First-principles data

| Compound | Symmetry | System | Theory | Remark | Result |
|---|---|---|---|---|---|
| distrontium germanide | No. 225 | -1.5% uniaxial strain along [111], other dimensions held | DFT-r2SCAN | - | mean distance to the nearest neighbour 3.269 Å; shortest distance from Ge to its first shell of neighbours 3.269 Å; longest distance from Ge to its first shell of neighbours 3.304 Å |
| KBeN (potassium beryllium nitride) | No. 64 | - | DFT (LDA) | doubtful: it includes the strain energy of another functional's geometry | formation energy -0.73 eV per atom |
| ordered In<sub>0.75</sub>Al<sub>0.25</sub>P<sub>0.625</sub>As<sub>0.375</sub> | No. 8 | - | DFT (LDA) | - | hole mass (harmonic mean over directions) 0.110 m_e |
| Pt3Cd | Pm-3m | - | GAM | - | volume 16.9 Å³ per atom |